First-principles data

r2SCAN run on Li₂ZrP₂ in P3̄m1 finished: states at the Fermi level per eV per atom of its element (Zr 4d) = 0.091, states at the Fermi level per eV per atom of its element (P 3p) = 0.026
r2SCAN run on MgIn₁₁ in P4/mmm finished: states at the Fermi level per eV per atom of its element (In 5s) = 0.13, states at the Fermi level per eV per atom of its element (In 5p) = 0.29
r2SCAN run on Rh5Cu2GaB2 in P4/mbm finished: states at the Fermi level per eV per atom of its element (Rh 4d) = 0.66, states at the Fermi level per eV per atom of its element (Cu 3d) = 0.39, states at the Fermi level per eV per atom of its element (Ga 4s) = 0.033, states at the Fermi level per eV per atom of its element (Ga 4p) = 0.19, states at the Fermi level per eV per atom of its element (B 2p) = 0.14
r2SCAN run on TaNi₁₅Ge₄ in P4/mmm finished: states at the Fermi level per eV per atom of its element (Ta 5d) = 0.079, states at the Fermi level per eV per atom of its element (Ni 3d) = 0.22, states at the Fermi level per eV per atom of its element (Ge 4s) = 0.002, states at the Fermi level per eV per atom of its element (Ge 4p) = 0.14
r2SCAN run on Mg₃PdGa in Pmmn finished: states at the Fermi level per eV per atom of its element (Pd 4d) = 0.15, states at the Fermi level per eV per atom of its element (Ga 4s) = 0.066, states at the Fermi level per eV per atom of its element (Ga 4p) = 0.66
r2SCAN run on Sr₂Zn₆Sn₃ in P6̄2m finished: states at the Fermi level per eV per atom of its element (Sr 4d) = 0.41, states at the Fermi level per eV per atom of its element (Zn 3d) = 0.004, states at the Fermi level per eV per atom of its element (Sn 5s) = 0.007, states at the Fermi level per eV per atom of its element (Sn 5p) = 0.15
r2SCAN run on Sc₅Ni₂RhIn₂ in P4/mbm finished: states at the Fermi level per eV per atom of its element (Sc 3d) = 0.71, states at the Fermi level per eV per atom of its element (Ni 3d) = 0.21, states at the Fermi level per eV per atom of its element (Rh 4d) = 0.50, states at the Fermi level per eV per atom of its element (In 5s) = 0.046, states at the Fermi level per eV per atom of its element (In 5p) = 0.28
r2SCAN run on Ga₅Al in Cmmm finished: states at the Fermi level per eV per atom of its element (Ga 4s) = 0.11, states at the Fermi level per eV per atom of its element (Ga 4p) = 0.21, states at the Fermi level per eV per atom of its element (Al 3p) = 0.20
r2SCAN run on NiCu2Zn in I-4m2 finished: states at the Fermi level per eV per atom of its element (Ni 3d) = 0.45, states at the Fermi level per eV per atom of its element (Cu 3d) = 0.082, states at the Fermi level per eV per atom of its element (Zn 3d) = 0.009
r2SCAN run on Ta₆Mo₂Rh in C2/m finished: states at the Fermi level per eV per atom of its element (Ta 5d) = 0.32, states at the Fermi level per eV per atom of its element (Mo 4d) = 0.25, states at the Fermi level per eV per atom of its element (Rh 4d) = 0.23
r2SCAN run on NiRh₄Zn₂Sn in P4/mmm finished: states at the Fermi level per eV per atom of its element (Ni 3d) = 0.44, states at the Fermi level per eV per atom of its element (Rh 4d) = 0.26, states at the Fermi level per eV per atom of its element (Zn 3d) = 0.007, states at the Fermi level per eV per atom of its element (Sn 5s) = 0.026, states at the Fermi level per eV per atom of its element (Sn 5p) = 0.10
r2SCAN run on CaNi₂In₅ in Immm finished: states at the Fermi level per eV per atom of its element (Ca 3d) = 0.21, states at the Fermi level per eV per atom of its element (Ni 3d) = 0.38, states at the Fermi level per eV per atom of its element (In 5s) = 0.040, states at the Fermi level per eV per atom of its element (In 5p) = 0.24